According to transition-state theory on r²SCAN+rVV10, a single W adatom on W(110) with Ag in a quarter of its top layer (remark: not checked against measurements; the added element's arrangement is assumed; the prefactor is assumed, and may be tenfold off) has an exchange rate per path with a surface atom at 25 °C of 6e-20 s⁻¹, an exchange rate per path with a surface atom at 100 °C of 2e-13 s⁻¹, an exchange rate per path with a surface atom at 250 °C of 6.2e-06 s⁻¹ and an exchange rate per path with a surface atom at 400 °C of 0.093 s⁻¹.